Computed values

Crystal, Space group, Method, Result
orthorhombic Zr3Ir2Zn, No. 51, r²SCAN, Zr 4d electron count per atom (filled states) 3.2; DOS-weighted average of E − E_F over occupied Zr 4d states -2.57 eV; Ir 5d electron count per atom (filled states) 7.9; DOS-weighted average of E − E_F over occupied Ir 5d states -3.24 eV; Zn 3d electron count per atom (filled states) 9.9; DOS-weighted average of E − E_F over occupied Zn 3d states -7.36 eV
tetragonal Rb2AgCuCl6, No. 139, r²SCAN+U+rVV10, Cl 3p electron count per atom (filled states) 5.6; DOS-weighted average of E − E_F over occupied Cl 3p states -2.40 eV
hexagonal CaZnGe, No. 194, r²SCAN, Zn 3d electron count per atom (filled states) 10; DOS-weighted average of E − E_F over occupied Zn 3d states -7.58 eV; Ge 4s electron count per atom (filled states) 1.7; DOS-weighted average of E − E_F over occupied Ge 4s states -8.53 eV; Ge 4p electron count per atom (filled states) 4.3; DOS-weighted average of E − E_F over occupied Ge 4p states -2.20 eV
monoclinic GeIrTe4, No. 12, r²SCAN+rVV10, Ge 4s electron count per atom (filled states) 1.6; DOS-weighted average of E − E_F over occupied Ge 4s states -8.57 eV; Ge 4p electron count per atom (filled states) 2.5; Ir 5d electron count per atom (filled states) 8.1; DOS-weighted average of E − E_F over occupied Ir 5d states -3.02 eV; Te 5s electron count per atom (filled states) 1.8
trigonal Zn2PbAs2, No. 164, r²SCAN, Zn 3d electron count per atom (filled states) 10; DOS-weighted average of E − E_F over occupied Zn 3d states -7.82 eV; Pb 6s electron count per atom (filled states) 1.9; DOS-weighted average of E − E_F over occupied Pb 6s states -8.31 eV; Pb 6p electron count per atom (filled states) 1.7; As 4s electron count per atom (filled states) 1.8
triclinic FrAm(SeO4)2, No. 2, r²SCAN, Am 6d electron count per atom (filled states) 1.1; VBM-referenced center of mass of the occupied Am 6d partial DOS -5.14 eV; Am 5f electron count per atom (filled states) 6.2; VBM-referenced center of mass of the occupied Am 5f partial DOS -0.61 eV; Se 4p electron count per atom (filled states) 1.4; VBM-referenced center of mass of the occupied Se 4p partial DOS -7.12 eV
La3CrIn3Ge2, P-62m, r²SCAN, La 5d electron count per atom (filled states) 2.2; DOS-weighted average of E − E_F over occupied La 5d states -2.20 eV; La 4f electron count per atom (filled states) 0.2; DOS-weighted average of E − E_F over occupied La 4f states -1.54 eV; Cr 3d electron count per atom (filled states) 4.9; DOS-weighted average of E − E_F over occupied Cr 3d states -2.00 eV
monoclinic Cs2SrPuO4, No. 10, r²SCAN+U, O 2p electron count per atom (filled states) 5.0; VBM-referenced center of mass of the occupied O 2p partial DOS -2.08 eV